Within DFT-r2SCAN, Na_Si in trigonal Co2AlSi2 (space group P-3m1) (Na doping level: 25%) is found to have a lattice parameter a of 3.891 Å, a c-axis lattice parameter of 5.486 Å, a mean dopant–neighbour distance over the 11 closest atoms of 3.203 Å and a volumetric strain based on volume per atom of 19.56 %. The (110) surface of Y4RuPt3 (space group P4/mmm) (4.8 Å film) was studied in DFT-r2SCAN, where its work function φ equals 3.0 eV. Within rVV10, a sheet of As2O3 (space group P21) (2 layers) (remark: doubtful) is found to have an ionization energy of 6.1 eV. Within MACE-MPA-0 (machine-learned potential), Se_P in tetragonal LaPd5P (space group P4/mmm) (1 in every 4 substituted) is found to have a substitutional energy of 1.0 eV. Within DFT-PBEsol, the monoclinic GdO2(010) surface (space group C2/m) (3.9 Å thick layer) is found to have an EA of 2.1 eV. Within DFT (LDA), the cubic IrPTe(001) surface (space group P2_13) (9.0 Å thick layer) is found to have an EA of 4.9 eV. Within HSE12, the rhombohedral AgSnCl3(10-10) surface (space group R-3) (4.1 Å thick layer) is found to have an ionization energy of 7.0 eV. Within DFT-r2SCAN, BaPtAl2 (space group R3m) is found to have an average volume per atom of 26 Å³ per atom. the orthorhombic SrAuGa2Sn(100) surface (space group Imm2) (6.5 Å thick layer) was studied in PET-MAD-S 1.6 (machine-learned potential), where its surface energy per unit area equals 0.7 J/m². Within DFT-PBEsol, the monoclinic TiMo2NbC4(010) surface (space group C2/m) (4.6 Å thick layer) is found to have a work function φ of 4.2 eV. the tetragonal ZrTiSi(100) surface (space group P4/nmm) (7.5 Å thick layer) was studied in DFT-PBEsol, where its near-Fermi-level density of states (DOS, window half-width ≈ 0.2 eV) equals 1.196 states/eV per atom. Ti_Nb (14-fold site) in trigonal ordered Ta0.5Nb0.5W1.75Mo0.25 (space group P3m1) (1 in every 6 substituted) was studied in r2SCAN+SOC (remark: doubtful: it includes the strain energy of another functional's geometry), where its substitutional energy equals 0.1 eV. Mg_Mn in Cu3Au-type MnNi3 (Mg doping level: 11.1%) was studied in DFT-PBEsol, where its lattice parameter a equals 3.512 Å, its mean dopant–neighbour distance over the 12 closest atoms equals 2.522 Å and its volumetric strain based on volume per atom equals 0.657 %. Within DFT-PBEsol, Sr4Pb4SiGe3 (space group Pm) is found to have a formation energy per atom of -0.4 eV/atom. Within HSE12s, a (10-10) film of Ca2Au6Sb (about 11 Å thick (on the ordered crystal's own axes), with Ag for the outermost Au) is found to have a calculated E_gap of 0.0 eV. Neutral Va_C in tetragonal Ti2VCN2 (space group I4/mmm) (cell size N_atoms = 30) was studied in DFT-PBEsol, where its near-Fermi-level density of states (DOS, window half-width ≈ 0.4 eV) equals 0.442 states/eV per atom.